Simulation summary

1. orthorhombic In3SbAs2 (Cmc21, orthorhombic): DFT (r2SCAN) (remark: doubtful: it includes the strain energy of another functional's geometry) energy of mixing from InSb and InAs in the P63mc structure 9.233 meV/atom